the gas-phase dissociation GeH2I⁻ → GeHI⁻ + H; ωB97M-V//ωB97X-D3(BJ) (remark: not checked against measurements); ΔE_diss(0 K) 2.93 eV
[Sc(OH)4(H2O)2]− in water, distorted octahedral coordination, spin singlet; ωB97M-V/SMD//B3LYP-D4 with no outer waters; smallest WBI between Sc and coordinated OH⁻ 0.52; WBI_max(Sc–OH) 0.72; WBI(Sc–OH₂) 0.19